Simulation summary

Q: What does rev-vdW-DF2//r2SCAN+rVV10 give for the etch step (*O)3Si(OH) + COF2(g) → (*O)3SiF + COF(OH)(g) (COF2 replacing OH) on amorphous SiO2 with 4.1 OH per nm² (at a site where one Si atom starts bonded to O at 1.59, O at 1.61, O at 1.64, O at 1.65 Å, 1.45 nm² cell) (remark: not checked against measurements; one patch of a glass that a learned potential made; one site of one small amorphous model; the surface is metastable, as it has a lower form)?
A: The reactant adsorption energy before reaction (negative means binding) is -0.41 eV, the energy of reaction between the separated reactants and the separated products is -0.68 eV, the energy of reaction from the isolated reactants to the adsorbed products, without desorption is -1.04 eV and the E_des(product) is 0.36 eV.

Task: estimate the r2SCAN+rVV10 result for the reaction SiH2Cl2(g) → SiH2Cl* + Cl* (dissociative adsorption) at the two atoms of one dimer (bare Si and bare Si) on Br-terminated Si(001)-(2×1) except at the reaction site (2.36 nm² cell) (remark: not checked against measurements).
Answer: reactant adsorption energy (negative if bound) -0.65 eV and E(product) − E(separated reactants) -2.19 eV